{"formula": "orthorhombic Co4Ni3Cu", "sg": "Pmmm, orthorhombic", "case": "under 4 GPa", "xc": "DFT (LDA)", "magnetic moment [μ_B/atom]": 0.99}
{"formula": "hexagonal Be3Gd2Zn3Sb3", "sg": "P-62m, hexagonal", "xc": "PBE+U", "atomic volume [Å3/atom]": 19.9}